* baddeleyite-type HfO2, complex formed by Hf-site Al and Hf-site Ti (AlHf–TiHf), charge 0, spin 1/2, about C1 symmetry, nucleus: Al with 6 O at 1.85 to 2.10 Å, part of the defect, 2.1 Å from the atom with the most spin: HSE (remark: a lower, rearranged state exists; the isotropic part lacks core polarization) a_iso(²⁷Al) -15.0 MHz, b(²⁷Al) = (A∥ − A_iso)/2 0.86 MHz
* transition state of the gas-phase protolysis Rh(CH2CHCHCH2)Cp + PH3 → Rh(CH2CHCHCH2)(PH2) + CpH, along the singlet reaction coordinate: ωB97X-D3(BJ) distance between the Rh and C atoms of the bond being broken 2.25 angstrom, breaking-bond Rh-C MBO 0.78, distance between the H and P atoms of the bond being broken 1.71 angstrom, breaking-bond H-P MBO 0.46, Rh-P distance (forming bond) 2.25 angstrom, Rh–P Mayer bond order (forming bond) 0.86
* zinc-blende InP in F-43m, W on In's site, net spin 2 μB at charge +1 and 1 μB at charge 0: HISS (remark: such values missed their lab check) emission FWHM at 0 K for electron capture in charge state +1 0.12 eV, emission FWHM at 0 K for hole capture in charge state 0 0.12 eV
* breaking of the Ga-N bond in a cluster model of GaN, GaCl2(H2O)-NHGa(OH)2(H2O), on reaction with F⁻ in the aqueous phase, 3 additional explicit H₂O, etchant at 1 mol L⁻¹, path starting with binding of the new group at the metal center: ωB97M-V/C-PCM//B3LYP-D4 (remark: this method missed its lab check; includes the metal's uptake of water; the metal may hold too few waters; forms with a further bridge, which can be much lower, were left out) ΔG of the reactant complex vs. separated reactants (25 °C) -10.0 kJ mol⁻¹, relative Gibbs free energy of TS1 (Ga-F bond forming and 2 H transfers, 25 °C, separated reactants set to zero) 1.6 kJ mol⁻¹, ΔG of the intermediate vs. separated reactants (bond intact, new ligand other than H2O on the metal, 25 °C) -26.8 kJ mol⁻¹, Gibbs energy of the Ga–N cleavage transition state (TS2) at 25 °C measured from the reactants at infinite separation 11.3 kJ mol⁻¹, free energy of the product complex with respect to the isolated reactants at 25 °C -49.0 kJ mol⁻¹